1. Bi2O3 (001) surface in P-421c, 11.1 Å film: DFT-PBEsol mean distance to the nearest neighbour 2.127 Å, distance between the film's outermost nuclei 10.67 Å, shortest distance between two atoms 2.087 Å
2. wurtzite InAs (10-10) surface, 14.9 Å film: LAK electron affinity 4.14 eV [measured: InAs (zincblende, F-43m): electron affinity = 4.92 eV (298 K)]